Calculated properties

r2SCAN meta-GGA gives intergranular diffusion of Sb along the Σ5 (210)[001] symmetrical tilt boundary in fcc Ir (remark: this method missed its lab check) an Em of the Sb–vacancy complex on Ir sites, ∥ [001] of 2.30 eV, an Em of the Sb–vacancy complex on Ir sites, ∥ [1-20] of 2.65 eV, a Sb interstitial(cy) migration barrier along [001] of 1.20 eV and a Sb interstitial(cy) migration barrier along [1-20] of 2.06 eV.